DFT results

RaPo [Fm-3m] was studied in r²SCAN+rVV10, where its bulk modulus B_0 equals 27 GPa. Within r2SCAN, Mg6Ti3C2O7 [P-3m1] is found to have a second-largest principal plasma energy ħω_p as a fraction of the largest of 1, a solar absorptance of a flat surface of 68 %, a luminous transmittance in daylight (200 nm film) of 3 %, a LSPR quality factor −ε′/ε″ (λ = 555 nm) of 0.00, a power reflection coefficient at 555 nm of 15 % and a reflectivity difference ΔR between polarisations at λ = 555 nm of 15 points. Within r2SCAN, hexagonal Laves phase ScOs2 is found to have a ρ(300 K) of 61.9 μΩ cm. Within HSE06, Ba4HfAs4 [P-43n] is found to have a calculated E_g^dir of 1.73 eV. CsAgSe [Cmcm] was studied in HSE06, where its calculated E_g^dir equals 3.02 eV. Cs2LiTaO4 [Fddd] was studied in r²SCANh, where its optical dielectric constant equals 2.64, its lowest zone-center optical phonon frequency equals -25 1/cm and its ω_max(Γ) with LO–TO splitting equals 851 1/cm. MnFe3Ge2 [P2_1/m] was studied in r2SCAN, where its volume per atom equals 12.8 Å^3/atom. Within HSE06+D3, BiSbOSe2 [C2/m] (remark: without LO-TO splitting) is found to have a highest optical phonon frequency at Γ of 600 1/cm. Pt3Te4 [R3m] was studied in r²SCAN+rVV10, where its formation energy per atom equals -0.39 eV atom⁻¹. Within r²SCAN with independent particles and HSE06's gap, SbAs9Cl26 [P1] (gap: HSE06, wavelength: 589, thickness: 500) is found to have a linear absorption coefficient at a wavelength of 589 nm of 0.00 per μm, a theoretical maximum solar cell efficiency for a film 500 nm thick of 13.8 % and an independent-particle electronic dielectric constant of 3.88. Within r²SCAN, for the best-conducting or the mean polarisation, In3Se4 [R-3m] (wavelength: 633, thickness: 10) is found to have a threshold energy for interband transitions to give ε″ = 1 (most conductive or averaged polarisation) of 1.04 eV. CeThO4 [R-3m] (temperature: 300) was studied in r2SCAN, where its lattice thermal conductivity along the c axis at 300 K (BTE, r2SCAN) equals 9.35 W/m·K.